Computed values

Q: What does DFT-LDA give for ordered Si0.5Sn0.5 [P63mc]?
A: The atomic volume is 26.6 Å³/atom.

Q: What does DFT (PBEsol) give for InGeO3 [P-31m] (remark: without LO-TO splitting)?
A: The ω_max(Γ) is 739 cm⁻¹.